Computed values

At the DFT (r2SCAN) level, scandium hafnium nickel silicide (Sc₂HfNi₄Si₄) [Immm, no. 71] shows a states at Fermi level with spin-orbit coupling of 0.58 per eV per atom and a cohesive energy with spin-orbit coupling of 5.48 eV/atom.
At the DFT (r2SCAN) level, Sr8Ag3Au2 [Cmmm] shows a states at Fermi level with spin-orbit coupling of 0.90 per eV per atom.
At the r2SCAN+rVV10 level, Y6GeAs2Te3 [C2/m] shows a states at Fermi level with spin-orbit coupling of 0.33 per eV per atom.
According to DFT (r2SCAN), HfNb2As [Cmcm] has a states at Fermi level with spin-orbit coupling of 0.44 per eV per atom.
At the DFT (r2SCAN) level, TaGe [Immm] shows a states at Fermi level with spin-orbit coupling of 0.22 per eV per atom.
At the DFT (r2SCAN) level, Ta₄CS₅ [C2/m, no. 12] shows a states at Fermi level with spin-orbit coupling of 0.17 per eV per atom and a cohesive energy with spin-orbit coupling of 6.33 eV/atom.
At the DFT (r2SCAN) level, the Fe-Ni-Pt compound Fe₂Ni₅Pt₂ [C2/m, no. 12] shows a states at Fermi level with spin-orbit coupling of 0.76 per eV per atom and a cohesive energy with spin-orbit coupling of 4.79 eV/atom.
According to DFT (r2SCAN), barium platinum gallium antimonide (Ba₂Pt₆GaSb) [C2/m, no. 12] has a states at Fermi level with spin-orbit coupling of 0.32 per eV per atom.
According to DFT (r2SCAN), the Mg-Ru-Pd-Sn compound Mg₃Ru₂PdSn₃ [P6̄2m, no. 189] has a states at Fermi level with spin-orbit coupling of 0.43 per eV per atom.
At the DFT (r2SCAN) level, the Ti-Pt-Cu compound Ti₂Pt₃Cu₂ [C2/m, no. 12] shows a states at Fermi level with spin-orbit coupling of 0.48 per eV per atom and a cohesive energy with spin-orbit coupling of 5.32 eV/atom.
At the r2SCAN+rVV10 level, Hf₅P₂Te₄ [R3̄m, no. 166] shows a states at Fermi level with spin-orbit coupling of 0.25 per eV per atom.
At the DFT (r2SCAN) level, the Y-Ir-Ga compound Y₃Ir₂Ga₇ [Cmmm, no. 65] shows a states at Fermi level with spin-orbit coupling of 0.43 per eV per atom.